Na2GeIr2S6 [C2/m]
functional: r²SCAN
electron occupation of the 4s subshell per germanium atom: 1.4
barycentre of the filled part of the Ge 4s band referenced to the valence band edge E$_{v}$: -8.37 eV
electron occupation of the 4p subshell per germanium atom: 2.1
electron occupation of the 5d subshell per iridium atom: 7.5
barycentre of the filled part of the Ir 5d band referenced to the valence band edge E$_{v}$: -2.34 eV
electron occupation of the 3p subshell per sulfur atom: 4.6

MoLiRbO$_{4}$ [Cc]
functional: r²SCAN
electron occupation of the 4p subshell per rubidium atom: 6.0
barycentre of the filled part of the Rb 4p band referenced to the valence band edge E$_{v}$: -8.11 eV
electron occupation of the 4d subshell per molybdenum atom: 3.4
barycentre of the filled part of the Mo 4d band referenced to the valence band edge E$_{v}$: -3.06 eV
electron occupation of the 2p subshell per oxygen atom: 4.9
barycentre of the filled part of the O 2p band referenced to the valence band edge E$_{v}$: -1.36 eV

GaRu$_{2}$B [Cmcm]
functional: r²SCAN
electron occupation of the 4d subshell per ruthenium atom: 7.3
E$_{F}$-referenced center of mass of the occupied Ru 4d partial DOS: -3.08 eV
electron occupation of the 4s subshell per gallium atom: 0.9
E$_{F}$-referenced center of mass of the occupied Ga 4s partial DOS: -7.98 eV
electron occupation of the 4p subshell per gallium atom: 2.0
E$_{F}$-referenced center of mass of the occupied Ga 4p partial DOS: -4.67 eV

IrNi$_{2}$La$_{6}$ [P2$_{1}$/c]
functional: r²SCAN
electron occupation of the 5d subshell per iridium atom: 7.9
E$_{F}$-referenced center of mass of the occupied Ir 5d partial DOS: -3.11 eV

BaHfS3 [Pnma]
functional: r²SCAN
electron occupation of the 5p subshell per barium atom: 6.0
barycentre of the filled part of the Ba 5p band referenced to the valence band edge E$_{v}$: -11.91 eV
electron occupation of the 5d subshell per hafnium atom: 2.7
electron occupation of the 3p subshell per sulfur atom: 4.9
barycentre of the filled part of the S 3p band referenced to the valence band edge E$_{v}$: -1.93 eV

Hg$_{7}$P$_{6}$Br$_{4}$ [P2$_{1}$/c]
functional: r²SCAN
electron occupation of the 5d subshell per mercury atom: 9.9
barycentre of the filled part of the Hg 5d band referenced to the valence band edge E$_{v}$: -6.49 eV
electron occupation of the 3p subshell per phosphorus atom: 3.8
electron occupation of the 4p subshell per bromine atom: 5.7
barycentre of the filled part of the Br 4p band referenced to the valence band edge E$_{v}$: -1.55 eV

BiRuY$_{4}$ [C2/c]
functional: r²SCAN
electron occupation of the 4d subshell per yttrium atom: 2.0
E$_{F}$-referenced center of mass of the occupied Y 4d partial DOS: -1.71 eV
electron occupation of the 4d subshell per ruthenium atom: 7.4
E$_{F}$-referenced center of mass of the occupied Ru 4d partial DOS: -2.21 eV
electron occupation of the 6s subshell per bismuth atom: 1.6
E$_{F}$-referenced center of mass of the occupied Bi 6s partial DOS: -11.31 eV

C$_{6}$H$_{18}$Cl$_{2}$CoN$_{18}$O$_{4}$ [P1]
functional: r2SCAN+rVV10
electron occupation of the 2p subshell per nitrogen atom: 3.3
barycentre of the filled part of the N 2p band referenced to the valence band edge E$_{v}$: -6.60 eV
electron occupation of the 1s subshell per hydrogen atom: 0.5
barycentre of the filled part of the H 1s band referenced to the valence band edge E$_{v}$: -8.84 eV
electron occupation of the 3p subshell per chlorine atom: 3.5
barycentre of the filled part of the Cl 3p band referenced to the valence band edge E$_{v}$: -4.27 eV

CrPt9Sb2 [P4/mmm]
functional: r²SCAN
electron occupation of the 3d subshell per chromium atom: 4.9
E$_{F}$-referenced center of mass of the occupied Cr 3d partial DOS: -1.74 eV
electron occupation of the 5d subshell per platinum atom: 9.0
E$_{F}$-referenced center of mass of the occupied Pt 5d partial DOS: -3.56 eV
electron occupation of the 5s subshell per antimony atom: 1.7
E$_{F}$-referenced center of mass of the occupied Sb 5s partial DOS: -10.40 eV

Y5PtGa2 [Pbam]
functional: r²SCAN
electron occupation of the 4p subshell per gallium atom: 2.6
E$_{F}$-referenced center of mass of the occupied Ga 4p partial DOS: -1.39 eV

Nb$_{3}$TaC$_{4}$ [Cmmm]
functional: r²SCAN
electron occupation of the 5d subshell per tantalum atom: 3.6
electron occupation of the 4d subshell per niobium atom: 3.9
electron occupation of the 2p subshell per carbon atom: 3.3
E$_{F}$-referenced center of mass of the occupied C 2p partial DOS: -4.65 eV

BaSbO$_{2}$F [Cmcm]
functional: r²SCAN
electron occupation of the 2p subshell per oxygen atom: 5.1
barycentre of the filled part of the O 2p band referenced to the valence band edge E$_{v}$: -2.92 eV
electron occupation of the 2p subshell per fluorine atom: 5.8
barycentre of the filled part of the F 2p band referenced to the valence band edge E$_{v}$: -2.76 eV